Calculated properties

Calculations on the displacement of 2 H2O from [Ca(H2O)8]²⁺ by Br⁻ to yield [CaBr(H2O)6]⁺ in water with PBE0-D3(BJ)/SMD//B3LYP-D4 with 12 explicit outer waters (remark: the same calculation in ωB97M-V/SMD missed its lab check; the method's mean absolute error on like measurements is 3.3 log units; a species may have a lower form) yield a log10 of the complex formation constant at 25 °C of 0.2. Calculations on intact adsorbed TiF4 on bare α-Al2O3(0001) (coverage 0.73 per nm²) with r²SCAN on r²SCAN+rVV10 geometries (remark: partly dissociated, with a bond stretched by over 18%) yield a ΔVL on adsorption with respect to the adsorbate-free substrate of 0.65 eV. Calculations on an ordered monolayer of the silanetriol C6H3F5O3Si (O-H* + R-Si(OH)3 → O-Si(OH)2R* + H2O, R = pentafluorophenyl) on (0001) face of beta-Si3N4 covered with 6.0 OH and 6.0 NH per nm² with r²SCAN+rVV10 on rev-vdW-DF2 geometries (remark: not checked against measurements; the silanes aren't cross-linked; the uncoated surface has a lower, rebuilt form; a small difference, which magnifies errors) yield a reaction energy ΔEr per molecule inserted into the monolayer (from 2.00 to 4.00 molecules/nm², negative if downhill) of -0.7 eV. Calculations on an O atom (neighbours Zn at 1.95 Å (which has 4 O), Zn at 2.04 Å (4 O), In at 2.13 Å (5 O), In at 2.39 Å (3 O); 3.52 Å from the defect) at an O vacancy holding one H (charge -1; as H on metal; the missing O was bonded to 2 In and 2 Zn; nearest metals Zn at 1.9 Å, In at 2.1 Å, Zn at 2.4 Å, In at 2.5 Å and Zn at 2.9 Å) in non-crystalline In-Zn oxide of metal composition In:Zn = 1:2 with r²SCAN ΔSCF (remark: not checked against measurements; a learned potential made the glass; it may ionize in a larger cell; metals trap two of the electrons, and in HSE06 such forms are almost never as stable as charge +1; includes a lasting rearrangement of the glass; without the cell's charged background, about 0.2 eV higher per unit of positive charge) yield an O 1s core-level binding energy shift relative to the O average in the defect-free film of -0.21 eV.